According to scalar-relativistic MP2, an isolated pair of neutral Sc and Pb atoms (lowest electronic state found, spin-unrestricted) (remark: unlike r2SCAN's) has a number of excess majority-spin electrons at a distance of 0.45 Å of 1, a number of excess majority-spin electrons at a distance of 2.4 Å of 3 and a number of excess majority-spin electrons at a distance of 2.6 Å of 3.
At the scalar-relativistic MP2 level, an isolated pair of neutral Si and Hf atoms (lowest electronic state found, spin-unrestricted) (remark: less sure, as one determinant describes the pair poorly; unlike r2SCAN's) shows a number of excess majority-spin electrons at a distance of 1.6 Å of 0.00.
At the scalar-relativistic r2SCAN level, an isolated pair of neutral As and Hg atoms (lowest electronic state found, spin-unrestricted) (remark: spin-contaminated, so the true ground state's may differ) shows a number of excess majority-spin electrons at a distance of 0.35 Å of 1.
At the scalar-relativistic r2SCAN level, an isolated pair of neutral Mg and Hf atoms (lowest electronic state found, spin-unrestricted) (remark: spin-contaminated, so the true ground state's may differ) shows a number of excess majority-spin electrons at a distance of 1.3 Å of 4, a number of excess majority-spin electrons at a distance of 2.4 Å of 2, a number of excess majority-spin electrons at a distance of 2.6 Å of 2 and a number of excess majority-spin electrons at a distance of 2.8 Å of 2.
At the scalar-relativistic r2SCAN level, an isolated pair of neutral Kr and Sn atoms (lowest electronic state found, spin-unrestricted) shows a number of excess majority-spin electrons at a distance of 0.7 Å of 2, a number of excess majority-spin electrons at a distance of 0.8 Å of 2, a number of excess majority-spin electrons at a distance of 0.9 Å of 2, a number of excess majority-spin electrons at a distance of 1 Å of 2, a number of excess majority-spin electrons at a distance of 1.1 Å of 2 and a number of excess majority-spin electrons at a distance of 1.2 Å of 2.
According to scalar-relativistic CCSD(T), an isolated neutral O–Lu atom pair (lowest electronic state found, spin-unrestricted) (remark: unlike r2SCAN's) has a number of excess majority-spin electrons at a distance of 0.6 Å of 1.
At the scalar-relativistic r2SCAN level, an isolated neutral N–Pb atom pair (lowest electronic state found, spin-unrestricted) shows a number of excess majority-spin electrons at a distance of 1.8 Å of 1 and a number of excess majority-spin electrons at a distance of 2 Å of 1.
At the scalar-relativistic CCSD(T) level, an isolated pair of neutral Ne atoms (lowest electronic state found, spin-unrestricted) (remark: unlike r2SCAN's) shows a number of excess majority-spin electrons at a distance of 0.35 Å of 0.00 and a number of excess majority-spin electrons at a distance of 0.4 Å of 0.00.
According to scalar-relativistic r2SCAN, an isolated pair of neutral Rh and I atoms (lowest electronic state found, spin-unrestricted) has a number of excess majority-spin electrons at a distance of 1.5 Å of 2, a number of excess majority-spin electrons at a distance of 1.6 Å of 2, a number of excess majority-spin electrons at a distance of 1.8 Å of 2, a number of excess majority-spin electrons at a distance of 2 Å of 2 and a number of excess majority-spin electrons at a distance of 2.2 Å of 2.
According to scalar-relativistic r2SCAN, a system of two uncharged W atoms in free space (lowest electronic state found, spin-unrestricted) (remark: spin-contaminated, so the true ground state's may differ) has a number of excess majority-spin electrons at a distance of 0.8 Å of 0.00, a number of excess majority-spin electrons at a distance of 0.9 Å of 0.00, a number of excess majority-spin electrons at a distance of 1 Å of 0.00, a number of excess majority-spin electrons at a distance of 1.1 Å of 0.00, a number of excess majority-spin electrons at a distance of 1.2 Å of 0.00 and a number of excess majority-spin electrons at a distance of 1.3 Å of 0.00.
At the scalar-relativistic Hartree-Fock level, an isolated neutral Ar–W atom pair (lowest electronic state found, spin-unrestricted) (remark: unlike r2SCAN's) shows a number of excess majority-spin electrons at a distance of 1.1 Å of 4, a number of excess majority-spin electrons at a distance of 1.2 Å of 4, a number of excess majority-spin electrons at a distance of 1.8 Å of 6 and a number of excess majority-spin electrons at a distance of 2 Å of 6.
At the scalar-relativistic r2SCAN level, an isolated neutral Hg–Pb atom pair (lowest electronic state found, spin-unrestricted) (remark: spin-contaminated, so the true ground state's may differ) shows a number of excess majority-spin electrons at a distance of 0.6 Å of 2.
According to scalar-relativistic r2SCAN, an isolated neutral Xe–Lu atom pair (lowest electronic state found, spin-unrestricted) has a number of excess majority-spin electrons at a distance of 0.5 Å of 1, a number of excess majority-spin electrons at a distance of 0.6 Å of 1, a number of excess majority-spin electrons at a distance of 0.7 Å of 1, a number of excess majority-spin electrons at a distance of 0.8 Å of 1, a number of excess majority-spin electrons at a distance of 0.9 Å of 1 and a number of excess majority-spin electrons at a distance of 1 Å of 1.
At the scalar-relativistic r2SCAN level, an isolated neutral Ar–Nb atom pair (lowest electronic state found, spin-unrestricted) shows a number of excess majority-spin electrons at a distance of 0.6 Å of 3, a number of excess majority-spin electrons at a distance of 0.7 Å of 1, a number of excess majority-spin electrons at a distance of 0.8 Å of 3, a number of excess majority-spin electrons at a distance of 0.9 Å of 3, a number of excess majority-spin electrons at a distance of 1 Å of 1 and a number of excess majority-spin electrons at a distance of 1.1 Å of 5.
According to scalar-relativistic MP2, an isolated neutral Mg–Cd atom pair (lowest electronic state found, spin-unrestricted) (remark: unlike r2SCAN's) has a number of excess majority-spin electrons at a distance of 1.6 Å of 0.00.
According to scalar-relativistic MP2, an isolated pair of neutral Ni and La atoms (lowest electronic state found, spin-unrestricted) (remark: unlike r2SCAN's) has a number of excess majority-spin electrons at a distance of 0.6 Å of 1.